First-principles data

When a 5-atom Sb cluster adsorbed on H-passivated Si(100)-2×1, one H bonded to every dimer atom is calculated with r²SCAN+rVV10 (remark: this method missed its lab check; reactions weren't searched for, so a lower one may exist), the energy of the surface-bond-breaking configuration relative to the lowest-energy intact configuration is -0.05 eV.
We ran PBEsol on a Mo cluster with 2 atoms on θ-TaN(0001), the next N sites being fully occupied by NH (remark: an idealized termination; the same calculation in r2SCAN+rVV10 missed its lab check; reactions weren't searched for, so a lower one may exist) and found that its energy of the surface-bond-breaking configuration relative to the lowest-energy intact configuration is -2.88 eV.